Crystal  Space group  Case  Method  Density of states within about 0.2 eV of the Fermi energy [states/eV per atom]  Energy difference ΔE with respect to the unstrained lattice [meV/atom]  Mean in-plane stress σ$_{∥}$ (positive = tensile) [GPa]
Al$_{2}$CuTi$_{2}$  I4mm  (001) plane strained biaxially by +2%, remaining dimensions unchanged  GGA-PBEsol  0.693  9.423  5.111